Q: What does DD-RSH-CAM give for substitutional Bi on the Se site (BiSe) in gamma-InSe (Wyckoff 3a site, 3-fold coordinated by In, mean neighbour distance 2.65 Å) (remark: this charge state isn't settled)?
A: The closest bismuth–indium distance, charge state 0 is 2.83 Å and the Bi off-site displacement, q = 0 is 0.41 Å.